r²SCAN+rVV10 predicts that Mo(CO)6 adsorbed on a full inhibitor layer of butyl(dimethylamino)dimethylsilane (bound by SiMe2(nBu)(NMe2) + H* → SiC6H15* + C2H7N; 2.1 per nm²) on amorphous SiO2 with 4.1 OH per nm² (1.45 nm² cell) (remark: not checked against measurements; one patch of a glass that a learned potential made; the slab has a lower form) has a molecular adsorption energy (negative if bound) of -0.46 eV.
optB88-vdW//r²SCAN+rVV10 gives RuO4 adsorbed on a full inhibitor layer of thiophene (bound by thiophene → C4H4S*; 2.5 per nm²), less one molecule per cell, on clean (0001) facet of Ru (A = 1.57 nm² per cell) (remark: not checked against measurements) a molecular adsorption energy (negative if bound) of -3.40 eV.